Calculated properties

a monolayer of In₂Se₃ based on the α-In₂Se₃ structure (at +1% biaxial strain, uniform polarization reversal at fixed lattice, starting with the fourfold metal below and sixfold above, s is the path length over all atoms) was studied in r²SCAN+rVV10 (remark: not checked against measurements), where its electric potential of the vacuum above relative to the vacuum below at s = 0.27 Å equals -1.33 V, its electric potential of the vacuum above relative to the vacuum below at s = 0.55 Å equals -1.30 V, its electric potential of the vacuum above relative to the vacuum below at s = 0.83 Å equals -1.23 V, its electric potential of the vacuum above relative to the vacuum below at s = 1.05 Å equals -1.15 V, its electric potential of the vacuum above relative to the vacuum below at s = 1.31 Å equals -1.03 V and its electric potential of the vacuum above relative to the vacuum below at s = 1.58 Å equals -0.87 V.